Simulation summary

compound & symmetry & system & method & remark & result \\
\hline
amorphous SiO2 with 4.1 OH per nm² & - & band of the Si-O stretch of O bonded to Hf and Si (mixed with the symmetric Hf-O stretch of O bonded to Hf and Si; the higher in wavenumber of 2 such; one mode per cell) at the reacting site after the step O-H* + O-HfBr3* → (O)2HfBr2* + HBr (earlier: HfBr4 binds at O-H and loses Br as HBr), 1.5 nm² cell & r2SCAN+rVV10 & not checked against measurements; one small patch, and a learned potential made the glass; the product may have lower forms & IR intensity per cell with the field normal to the surface 290 km/mol \\
monoclinic hafnium oxide & No. 14 & Sr replacing Hf neighboring W replacing Hf, charge -1, spin 1/2, about C1 symmetry, nucleus: W with 7 O at 1.88 to 2.23 Å, part of the defect and with the most spin & PBEsol on HSE06 geometries & - & local spin population from Voronoi analysis 0.661 electrons \\